r²SCAN gives SrYB12 (P4/mmm) a resistivity–mean free path product along the worst axis of 41.8 ×10⁻¹⁶ Ω m².
r²SCAN gives Zr2PdZn3 (Fmmm) an E_f of -0.4 eV per atom.
r2SCAN+U shifted to the HSE06 gap predicts that SrNi2TeO6 (R3) has a refractive index perpendicular to the c axis at 589 nm of 2.04 and a n (E ∥ c, λ = 589 nm) of 2.01.
r²SCAN gives LaGa2Al3 (C2/m) an unscreened plasma frequency of 4.59 eV, a Fermi velocity vF (rms) of 6.71 ×10⁵ m/s, a λ × ρ0 of 16.9 ×10⁻¹⁶ Ω m², a smallest intraband plasma frequency of 2.59 eV, a max. plasma freq. of 5.33 eV and a product of resistivity and electron mean free path along the most favourable axis of 12.8 ×10⁻¹⁶ Ω m².
r²SCAN predicts that Ni8Cu (I4/mmm) has an elastic constant C11 of 364 GPa, an elastic constant C12 of 100 GPa, an elastic constant C13 of 173 GPa, an elastic constant C33 of 293 GPa, an elastic constant C44 of 128 GPa and an elastic constant C66 of 60.9 GPa.
r2SCAN+rVV10 gives CsPdTe (C2/m) a 400–700 nm absorption cross section per volume of a sphere in water in the small-particle limit of 9.4 μm²/μm³ and a 700–1350 nm absorption cross section per volume of a sphere in water in the small-particle limit of 11 μm²/μm³.
r²SCAN predicts that Cr2IrB2 (Pnnm) has a largest on-site spin moment (sphere-integrated) of 2.40 μ_B and a stabilization energy of the best altermagnetic state over the best competing magnetic state of -37 meV per magnetic atom.
r²SCAN predicts that Na5SbO5 (C2/c) has an electron DOS effective mass of 0.43 m₀, an effective DOS Nc (T = 300 K) of 7.2e+18 cm⁻³, an energy difference between the first and second conduction bands of 1.35 eV, a mh* of 12 m₀, an effective hole mass for density of states calculations of 14 m₀ and an effective density of states at the valence band edge at room temperature of 1.3e+21 cm⁻³.